{"compound": "InAl2As2Sb", "space_group": "P3m1", "method": "SCAN", "calculated direct band gap [eV]": 0.652}
{"compound": "RuWO5", "space_group": "I4mm, No. 107", "system": "same cell size and shape as SnWO5", "method": "HSE06 hybrid DFT", "maximum local spin moment [Bohr magnetons]": 2.081}
{"compound": "Cd5Se2Te3", "space_group": "R3m, No. 160", "method": "PET-OMAD-S (machine-learned potential)", "atomic volume [Å3/atom]": 31.7}
{"compound": "CrZr4NbN6", "space_group": "P-3m1", "method": "DFT (PBEsol)", "total magnetic moment per atom [μ_B/atom]": 0.16}
{"compound": "Pb2SnCd2S5", "space_group": "R3m, No. 160", "method": "PET-MAD-S 1.6 (machine-learned potential)", "formation energy per atom [eV/atom]": -0.66}
{"compound": "SbNbC2", "system": "sheet", "method": "GLLB-SC", "effective mass of electrons [m₀]": 0.27}
{"compound": "W2Se3Te", "space_group": "Imm2", "system": "-3.6% biaxial strain in the (010) plane", "method": "DFT (PBE)", "calculated band gap [eV]": 0.34}
{"compound": "TiWC2", "space_group": "Pmm2, No. 25", "method": "MACE-MPA-0 (machine-learned potential)", "lowest zone-center optical phonon frequency (negative if imaginary) [cm⁻¹]": 161.2}